First-principles data

the reaction RuCl(CO)2* → Ru(CO)2* + Cl* on Ru(0001) was studied in r²SCAN+rVV10//rev-vdW-DF2 (remark: the same calculation in rev-vdW-DF2 missed its lab check), where its barrier height from the adsorbed reactant to the transition state equals 0.07 eV.
Within RPBE//rev-vdW-DF2, the decomposition of a surface-bound C6 chain to 2 CCC adsorbates on the (110) surface of molybdenum (chain-C6: a chain of bare carbon atoms) is found to have a barrier height from the adsorbed reactant to the transition state of 1.31 eV.